r2SCAN+U run on CaU3Ti8O24 (P-1, triclinic) finished: ΔE_hull = 0.0 meV per atom, ρ = 5.66 g/cm3